crystal & symmetry & system & functional & remark & defect formation energy [eV] \\
\hline
MgFe2 & Fd-3m & neutral Mg vacancy, 24-atom cell, Mg-rich & SevenNet-l3i5 (machine-learned potential) & - & 1.49 \\
Al8PAs7 & R3 & neutral v_Al (site 2 of 4), 64-atom cell, from the pure elements & LDA & doubtful: it includes the strain energy of another functional's geometry & 3.09 \\
Zn2Ru2CaB & P4/mmm & neutral v_Ru, 24-atom cell, from the pure elements & r²SCAN+SOC & - & 2.14 \\
Zn6Pd3La2 & P31m & neutral Zn_i, 33-atom cell, from the pure elements & PET-MAD-S 1.6 (machine-learned potential) & - & 0.69 \\